HSE06 hybrid DFT gives Ca6PbO8 (Fm-3m, cubic) a net magnetic moment of 0.0 μB/atom.

r²SCAN+U+rVV10 predicts that FeTa2S6 (P1, triclinic) has a net magnetic moment of 0.0 μB/atom.

r2SCAN meta-GGA predicts that Al2Sn2O7 (C2/c, monoclinic) has a net magnetic moment of 0.0 μB/atom.

r2SCAN meta-GGA predicts that WCd7Zn8Si16P32 (I-4, tetragonal) has a net magnetic moment of 0.0 μB/atom.